According to HSE06, C on O's site next to C on O's site in α-Al2O3 [R-3c] (charge 0, spin 1, about C1 symmetry) has a total spin-up minus spin-down population of the Al atoms of 0.44 electrons, a total spin-up minus spin-down population of the C atoms of 1.30 electrons and a total spin-up minus spin-down population of the O atoms of 0.26 electrons.
At the r2SCAN with HSE06 band edges + a hydrogenic model with r2SCAN's band mass level, substitutional Gd on the Zn site in MgZn<sub>7</sub>Se<sub>8</sub> [F-43m, no. 216] (ordered alloy, 4-fold Se-coordinated 4b site, mean host bond length 2.47 Å, μ(Gd) = 0 eV and μ(Zn) = 0 eV with respect to the elements) (remark: the guest's 4f shell is frozen; not checked against measurements) shows a formation energy E<sub>f</sub> of the defect with charge 0 for a Fermi level at the top of the valence band of -0.74 eV.
At the transition-state theory on RPBE//r2SCAN+rVV10 level, the reaction Ta-O-H* + AlMe3 → Ta-O-AlMe2* + CH4 (next cycle's ligand exchange; following O-H* + TaCl5 → O-TaCl4* + HCl and then O-TaCl4* + H2O → O-TaCl3(OH)* + HCl and then O-TaCl3(OH)* + H2O → O-TaCl2(OH)2* + HCl and then O-TaCl2(OH)2* + H2O → O-TaCl(OH)3* + HCl and then O-TaCl(OH)3* + H2O → O-Ta(OH)4* + HCl; the grafted Ta is bonded to one O and one OH of the surface) on SiO<sub>2</sub>(101) (α-cristobalite, 4.9 single silanols/nm²) (1.63 nm² supercell) (remark: r2SCAN+rVV10 missed its lab check on barriers) shows a log10 surface reaction rate constant (s⁻¹, from the adsorbed state, 100 °C) of 5.4, a log10 surface reaction rate constant (s⁻¹, from the adsorbed state, 200 °C) of 7.2, a log10 surface reaction rate constant (s⁻¹, from the adsorbed state, 300 °C) of 8.4 and a log10 surface reaction rate constant (s⁻¹, from the adsorbed state, 400 °C) of 9.2.
At the ωB97X-D3(BJ) level, an intermediate of the gas-phase ligand exchange Rh(hfac)(CO)2 + AlH(CH3)2 → RhH(CO)2 + Al(hfac)(CH3)2 (singlet, with both the old and the new bonds; hfac: hexafluoroacetylacetonate) shows a d(Al–O) for the bond formed by the reaction of 1.84 Å and a Mayer bond order (MBO) of the Al–O bond created during the reaction of 0.64.
According to LAK on r2SCAN geometries, MgZnO<sub>2</sub> (Pmc2₁) with 6.25% F substitution for O (2.6×10²¹ cm⁻³) (ordered alloy, periodic array of neutral dopants, site beside 2 Mg and 2 Zn, at the undoped r2SCAN lattice, site symmetry m, no spin-orbit coupling) (remark: not checked against measurements; another form is close in energy, and other methods may prefer it) has a scattering potential of the dopant for conduction electrons (product of cell volume and r.m.s. matrix element, wave vector change 0.96 Å⁻¹, 1.88 eV from the band edge) of 29 eV Å³.
At the r2SCAN on HSE06 geometries level, substitutional Si on the Zr site neighboring substitutional Ge on the Zr site in m-ZrO<sub>2</sub> (charge -1, spin 1/2, about C1 symmetry, nucleus: Zr with 7 O at 2.05 to 2.27 Å, 3.64 Å from the atom with the most spin) (remark: this charge is never the stable one) shows an e²qQ/h (⁹¹Zr) of -20.1 MHz and a local spin population from Voronoi analysis of 0.009 electrons.
According to ωB97M-V/C-PCM//B3LYP-D4 with no outer waters, the conversion of [WO<sub>2</sub>(C<sub>2</sub>HO<sub>4</sub>)(C<sub>2</sub>H<sub>2</sub>O<sub>4</sub>)(OH)(H<sub>2</sub>O)] to [WO<sub>2</sub>(C<sub>2</sub>HO<sub>4</sub>)<sub>2</sub>(C<sub>2</sub>H<sub>2</sub>O<sub>4</sub>)(H<sub>2</sub>O)] in water with uptake of C<sub>2</sub>H<sub>2</sub>O<sub>4</sub> and release of H<sub>2</sub>O (ligand, in any protonation state: oxalate) (remark: not checked against measurements, and ωB97M-V/SMD's mean absolute error on binding constants is 9.3 log units) has a log K at 25 °C of -4.6.
According to HSE06 on r2SCAN geometries, an O atom (bonded to 3 Ga; 3.75 Å from the defect) at an O vacancy (charge 0; the missing O was bonded to 3 Ga; nearest metals Ga at 1.5 Å, Ga at 1.7 Å, Ga at 2.9 Å, Ga at 3.0 Å and Zn at 3.5 Å) in amorphous Ga-Zn oxide (Ga:Zn = 5:1) (remark: such values missed their lab check; a learned potential made the glass) has a ¹⁷O quadrupole coupling constant (C_Q) of 6.49 MHz.
According to r²SCAN, an O atom (bonded to 3 In and 1 Ga; 3.88 Å from the defect) at an O vacancy with one H 4.3 Å away (charge -1; as H on metal; the missing O was bonded to 2 In and 1 Ga; the metals nearest to the vacant site are In at 1.8 Å, In at 2.0 Å, In at 2.2 Å, In at 2.3 Å and In at 3.8 Å) in amorphous InGaO_x (In/Ga = 2/1) (remark: not checked against measurements; a learned potential made the glass; it may ionize in a larger cell; metals trap two of the electrons, and in HSE06 such forms are almost never as stable as charge +1; without the cell's charged background, about 0.2 eV higher per unit of positive charge; with the core hole its sign may differ) has an initial-state O 1s core-level binding energy shift relative to the O average in the defect-free film of -0.14 eV and a ΔE<sub>B</sub>(O 1s, initial state) with respect to the same site in the defect-free cell of -0.36 eV.
At the ωB97M-V/C-PCM//B3LYP-D4 level, the aqueous cleavage of the Si-O bond of Si(OH)3-OGe(OH)3 (a cluster model of SiGe's oxide) by HF with H3PO4 (3 additional explicit water molecules, 1 M preassociated etchant, associative pathway) (remark: this method missed its lab check) shows a ΔG<sub>PC</sub> relative to isolated reactants (T = 25 °C) of 7.1 kJ/mol.
According to r2SCAN+rVV10, the etch step (*Si)3SiBr + Cl(g) → Si-Cl-Si, with the radical bridging the two atoms whose bond has parted (Cl• breaking the Si-Si back bond) on Si(111) with one Br on each top Si atom (1.15 nm² surface cell) (remark: not checked against measurements; the gas has taken charge in one state, which semilocal DFT tends to put too low; without the halogen atom's spin-orbit coupling) has an adsorption energy of the reactant in the initial state, negative when bound of -0.49 eV.
At the r2SCAN+rVV10//rev-vdW-DF2 level, the reaction Ir(cod)Cp(g) + 69/4 O2(g) → Ir(s) + 13 CO2(g) + 17/2 H2O(g) (cod: 1,5-cyclooctadiene) (remark: this method missed its lab check, putting depositions too far uphill) shows a ZPE-uncorrected reaction energy (electronic energies only) of -71.53 eV, a free energy of reaction, ΔG<sub>r</sub>, at 200 °C and a partial pressure of 1 bar for each gas of -73.23 eV, a free energy of reaction, ΔG<sub>r</sub>, at 300 °C and a partial pressure of 1 bar for each gas of -73.67 eV and a free energy of reaction, ΔG<sub>r</sub>, at 400 °C and a partial pressure of 1 bar for each gas of -74.13 eV.
According to DD-r2SCAN, an O-site vacancy neighboring substitutional Ag on the Zn site in wurtzite ZnO [P6<sub>3</sub>mc, no. 186] (spin-polarized, total moment 1 μB at charge state 0 and 0 μB at charge state -1) (remark: one charge is never the lowest (negative U); such barriers missed their lab check, and real ones can be far lower) has a classical barrier to electron trapping by the defect in charge state 0, from configuration-coordinate curves of 0.04 eV, a non-radiative electron-capture barrier by Marcus theory, starting from charge state 0 of 0.04 eV, a classical hole trapping barrier from configuration-coordinate potential energy curves, defect charge -1 before capture of 0.73 eV and a Marcus barrier for hole capture in charge state -1 of 0.47 eV.
At the HSE06 on r2SCAN geometries level, the Hf primary knock-on atom (PKA) in HfO<sub>2</sub> (m-phase (baddeleyite), a < b < c, β = 99°, 7 oxygen neighbours, supercell of 192 atoms at 0 K, launched ~3° off one bond's line, heading into that neighbour, 3° from pointing at a bonded neighbour, angle to c 112°, closest approach of the path line 0.2 Å to the O atom 2.0 Å ahead, single 51.4 eV recoil event) (remark: not checked against measurements) shows a maximum potential energy along the trajectory relative to the perfect crystal of 33.78 eV.
At the rev-vdW-DF2 level, the surface reaction CH<sub>3</sub>C(CH<sub>3</sub>)NCHCH_ads → CH<sub>3</sub>CCH<sub>3</sub>_ads + CHCHN_ads on NiAl(100), Al termination (remark: this method missed its lab check) shows an E<sub>TS</sub> − E<sub>IS</sub>, with the adsorbed reactant as initial state of 0.82 eV.
At the HSE06 level, interstitial O near the a-SiO<sub>2</sub>/a-InGaZnO<sub>4</sub> interface (model 2) (within amorphous InGaZnO<sub>4</sub>, 5.2 Å off interface 2, attached to 1 O in charge state q = +2, to 1 Si and 2 Zn in charge state q = -2) (remark: one site in one model; its depth differs with its charge; this method missed its lab check) shows a 17O isotropic hyperfine interaction at the main spin-bearing atom, charge state +1 of -46.5 MHz.
According to transition-state theory with Eckart tunneling on ωB97M-V//ωB97X-D3(BJ), the gas-phase oxidative addition Rh(CH2CHCH2)(CO)2 + SiHCl3 → RhH(CH2CHCH2)(SiCl3)(CO)2 (remark: this method missed its lab check on rates; overstated, as the saddle lies below the reactants; may be far slower at low pressure) has a base-10 logarithm of the limiting high-pressure rate constant k<sub>∞</sub> in cm³ molecule⁻¹ s⁻¹ at 100 °C of -15.7, a base-10 logarithm of the limiting high-pressure rate constant k<sub>∞</sub> in cm³ molecule⁻¹ s⁻¹ at 200 °C of -15.7, a base-10 logarithm of the limiting high-pressure rate constant k<sub>∞</sub> in cm³ molecule⁻¹ s⁻¹ at 300 °C of -15.6 and a base-10 logarithm of the limiting high-pressure rate constant k<sub>∞</sub> in cm³ molecule⁻¹ s⁻¹ at 400 °C of -15.6.
According to HISS + one-dimensional multiphonon theory with HSE06 coupling, a Ga-site vacancy neighboring substitutional Cd on the Ga site in wurtzite GaN (spin-polarized, total moment 2 μB at charge state -2 and 1 μB at charge state -3) (remark: the pair isn't bound at some charges; such values missed their lab check badly, and real capture can be far faster) has an electron trapping cross-section at 300 K, direct multiphonon mechanism, trap charge -2 before capture of 1.8e-22 cm².
According to HSE06, F on O's site next to Hf on Y's site in cubic Y2O3 [Ia-3] (charge -1, spin 1/2, on the Y site with 6 O at a mean 2.28 Å, about C1 symmetry, nucleus: F with 3 Y at 2.26 to 2.38 Å, part of the defect, 2.32 Å from the atom with the most spin) (remark: in a test radical the isotropic part was over 25% off the all-electron value) has a ¹⁹F principal hyperfine coupling constant (smallest in magnitude) of 6.59 MHz, a middle-magnitude ¹⁹F HFC tensor principal component of 9.02 MHz, a largest-magnitude principal value of the ¹⁹F hyperfine tensor of 13.9 MHz and a core-electron contribution A<sub>1c</sub> to the ¹⁹F Fermi contact term of -1.13 MHz.
At the HSE06 level, a Si vacancy near the interface of SiO2 on relaxed Si0.5Ge0.5(001) (3.3 Å into the Si0.5Ge0.5 from interface 2, at a site bonded to 2 Ge + 2 Si) (remark: one site in one model; a nearby site is lower; a lower state of another sort isn't counted; this method missed its lab check) shows a vertical transition level relative to the valence band maximum of Si<sub>0.5</sub>Ge<sub>0.5</sub>, q = -1 → -2 of 1.03 eV, a Franck-Condon shift in the final state of the -1 → -2 charge transition of 0.22 eV, a vertical transition level relative to the valence band maximum of Si<sub>0.5</sub>Ge<sub>0.5</sub>, q = -2 → -1 of 0.61 eV, a Franck-Condon shift in the final state of the -2 → -1 charge transition of 0.20 eV and a mass-weighted displacement ΔQ between charge states -1 and -2 of 3.0 amu^½ Å.
According to PBEsol, the band of the wag of SiH2 bonded to N and O (one mode per cell) at the reacting site before the step O-H* + O-SiH2(NHtBu)* → (O)2SiH2* + tBuNH2 (earlier: SiH2(NHtBu)2 binds at O-H and loses NHtBu as tBuNH2) on a-InGaZnO<sub>4</sub> (6.9 OH/nm²) (cell area 1.2 nm²) (remark: not checked against measurements; one small patch, and a learned potential made the glass) has an IR intensity per cell with the field normal to the surface of 0.5 km/mol.
According to RPBE, a 2-atom zinc nucleus on the clean TiC(100) surface (lowest-lying isomer found, unreacted with the support) (remark: the same calculation in r2SCAN+rVV10 missed its lab check) has an average adatom–adatom binding energy per atom of the cluster, isolated-adatom reference (positive = attractive) of 0.07 eV, an energy cost of splitting off one atom as an isolated adatom of 0.15 eV, an excess energy per atom relative to the bulk metal of 0.62 eV and a binding energy per atom relative to free atoms (positive = bound) of 0.12 eV.
According to ωB97M-V//ωB97X-D3(BJ), the bimolecular gas-phase abstraction step SiH<sub>3</sub> + WOF<sub>4</sub> → SiH<sub>3</sub>F + WOF<sub>3</sub> (remark: this method missed its lab check on activation energies; a lower saddle may exist; strong spin-orbit coupling is left out) has an activation enthalpy at 298 K relative to the separated reactants on the doublet surface of 18.6 kJ/mol.
According to HSE06 ΔSCF on r2SCAN+rVV10 geometries, an N atom (in C2H6N; bonded to 2 C, and to Al of the surface) of reacted ZrCp(NMe2)3 (split into C9H17N2Zr (on Al and N) and C2H6N (on Al)) on clean AlN(10-10) slab (adsorbate coverage of 0.59 per nm²) (remark: not checked against measurements; other products may be lower) has a N 1s core-level binding-energy shift relative to N bonded to 2 C and Zr in gaseous ZrCp(NMe2)3, averaged over 3 such atoms of -0.49 eV.